Computed values

Compound	Space group	Theory	Result
BaAl2S2Se2	#66	PBEsol+D3(BJ)	formation energy -1.5 eV/atom
Ta2NbWO6	R3	HSE06	volume 11 Å³/atom